Crystal, Symmetry, System, Method, Result, lab value
RbKNa2MgZn3P4, Cm, -, r²SCAN, density 3.148 g/cc; average nearest-neighbor distance ⟨dNN⟩ 2.703 angstrom; unit-cell edge length a 8.278 angstrom; cell length b 8.342 angstrom; lattice parameter c 8.877 angstrom; angle β between the conventional lattice vectors a and c 117.6 °, -
rock-salt SrO, "Fm-3m, no. 225", +2.25% [001] uniaxial strain, r²SCAN, density 4.916 g/cc; average nearest-neighbor distance ⟨dNN⟩ 2.573 angstrom; shortest Sr nearest-neighbour distance 2.573 angstrom; maximum first-shell bond length around strontium 2.643 angstrom; mean transverse strain ε_trans -0.441 %, "unstrained SrO (cubic, Fm-3m): density 4.99 g/cm³ (single crystal, 300 K)"
LiK2AgO2, "I4/mmm, no. 139", -, r²SCAN, density 3.188 g/cc; average nearest-neighbor distance ⟨dNN⟩ 2.143 angstrom; unit-cell edge length a 5.578 angstrom; lattice parameter c 7.534 angstrom; average nearest-neighbor distance at the 2-coordinate Li site 1.755 angstrom, -
HgY, "Pm-3m, no. 221", -, PBEsol, density 9.750 g/cc; average nearest-neighbor distance ⟨dNN⟩ 3.176 angstrom; unit-cell edge length a 3.667 angstrom; average nearest-neighbor distance at the 8-coordinate Hg site 3.176 angstrom, "a = 3.682 Å (CsCl type, 298 K)"
CrRu2Ga, "Fm-3m, no. 225", -, r²SCAN, density 10.16 g/cc, -
HfBC, "P6_3/mmc, no. 194", -, r²SCAN, density 11.85 g/cc; average nearest-neighbor distance ⟨dNN⟩ 1.975 angstrom; unit-cell edge length a 2.929 angstrom; lattice parameter c 7.594 angstrom; average nearest-neighbor distance at the 12-coordinate Hf site 2.543 angstrom, -
Ga4BSb5, "I-4, no. 82", -, r²SCAN, density 5.672 g/cc; average nearest-neighbor distance ⟨dNN⟩ 2.474 angstrom; unit-cell edge length a 9.392 angstrom; lattice parameter c 5.964 angstrom; avg. 1NN shell distance (Sb site) 2.474 angstrom, -
MgTaNi2, "P4/mmm, no. 123", -, r²SCAN, density 9.050 g/cc; average nearest-neighbor distance ⟨dNN⟩ 2.617 angstrom; unit-cell edge length a 3.085 angstrom; lattice parameter c 6.220 angstrom; average nearest-neighbor distance at the 12-coordinate Ni site 2.781 angstrom, -
MgMoSe4, "C2/c, no. 15", -, r2SCAN+rVV10, density 4.930 g/cc; average nearest-neighbor distance ⟨dNN⟩ 2.442 angstrom; unit-cell edge length a 7.422 angstrom; cell length b 15.49 angstrom; lattice parameter c 6.228 angstrom; angle β between the conventional lattice vectors a and c 124.9 °, -
SrMg2Bi2, "P-3m1, no. 164", -, r²SCAN, density 5.751 g/cc; average nearest-neighbor distance ⟨dNN⟩ 3.038 angstrom; unit-cell edge length a 4.810 angstrom; lattice parameter c 7.987 angstrom; average nearest-neighbor distance at the 4-coordinate Bi site 2.942 angstrom, -
MgBePb2As4, I-4, -, r²SCAN, density 5.937 g/cc; average nearest-neighbor distance ⟨dNN⟩ 2.432 angstrom; unit-cell edge length a 5.885 angstrom; lattice parameter c 12.07 angstrom; average nearest-neighbor distance at the 4-coordinate Pb site 2.727 angstrom, -
SiSnO4, Cmmm, -, r²SCAN, density 5.923 g/cc; average nearest-neighbor distance ⟨dNN⟩ 1.833 angstrom; unit-cell edge length a 6.250 angstrom; cell length b 6.422 angstrom; lattice parameter c 2.945 angstrom; average nearest-neighbor distance at the 6-coordinate Si site 1.826 angstrom, -